Computed values

r2SCAN+rVV10 predicts that NH3 adsorbed on bare α-quartz SiO2(0001) with siloxane-bridge termination (coverage 0.70 per nm², intact) has a distortion energy of the surface on adsorption of 0.09 eV, an E(adsorbate in adsorbed geometry) − E(relaxed free adsorbate) of 0.00 eV, an interaction energy between the deformed adsorbate and the deformed surface of -0.29 eV, an Ec^nl contribution to E_ads of -0.09 eV, a ΔZPE of adsorption of 0.05 eV and a harmonic wavenumber of the highest-frequency adsorbate mode of 3590 cm-1.